Simulation summary

Q: What does MACE-MPA-0 (machine-learned potential) give for Sn2Se2S (Pm) (remark: doubtful: it includes the strain energy of another functional's geometry)?
A: The mixing energy relative to Sn2Se3 and Sn2S3 in the R-3m structure is 2.325 meV/atom.